DFT results

Q: What does DFT-r2SCAN give for In2Sn3Si2 (space group P1) (remark: the magnetic order is undecided)?
A: The largest atomic moment is 0.10 μB, the magnetisation is 0.00 T and the size of the spin polarisation at Fermi level is 13 %.

Task: estimate the DFT-r2SCAN result for Ni3Pd5Cu4 (space group P4/mmm, no. 123) (remark: the magnetic order is undecided).
Answer: largest atomic moment 0.90 μB, magnetisation 0.21 T, size of the spin polarisation at Fermi level 53 % and lead of parallel spins over the best other order 1 meV per magnetic atom

Task: estimate the r2SCAN+rVV10 result for Bi2CrS4 (space group P-1, no. 2) (remark: the magnetic order is undecided).
Answer: largest atomic moment 2.67 μB, magnetisation 0.00 T, size of the spin polarisation at Fermi level 0.00 % and lead of parallel spins over the best other order -11 meV per magnetic atom

Q: What does DFT-r2SCAN give for Nb3MnC (space group P4/nmm, no. 129)?
A: The largest atomic moment is 2.81 μB, the magnetisation is 0.00 T, the size of the spin polarisation at Fermi level is 0.00 % and the lead of parallel spins over the best other order is -349 meV per magnetic atom.